First-principles data

Formula & Case & Theory & Remark & Mean length of the stretching bonds [Å] \\
\hline
α-cristobalite SiO2(101) with 4.9 single silanols per nm² & band of the Si-O stretch of OH bonded to Si (mixed with the bend of OH bonded to Si; motion of the slab's own bonds; 5 modes per cell) at the reacting site before the step O-H* + HfBr4 → O-HfBr3* + HBr, 1.6 nm² cell & DFT-PBEsol & - & 1.641 \\
Si(100)-(2×1), with one OH and one H on each dimer, and every OH on the same side of the row & band of the symmetric Si-O stretch of O bonded to two Si (mixed with the symmetric Si-C stretch of CH3 bonded to Si; motion of the slab's own bonds; one mode per cell) at the reacting site after the step O-H* + SiMe3(NMe2) → O-SiMe3* + HNMe2, 1.2 nm² cell & DFT-PBEsol & the product may have lower forms & 1.662 \\